According to LDA, the neutral hydrogen interstitial in HgGaAlS3Se (space group #1) (35-atom cell) has a calculated widest gap near the Fermi level of 1.452 eV and a calculated gap between filled and empty levels of 0.000 eV.

According to HSE06, a neutral missing arsenic atom (next to 3 Al and 1 Ga) in GaAl3PAs3 (space group #156) (32-atom cell) (remark: doubtful) has a calculated widest gap near the Fermi level of 0.708 eV, a net spin moment of the cell of 0.500 μB and a largest spin moment on one atom of 0.042 μB.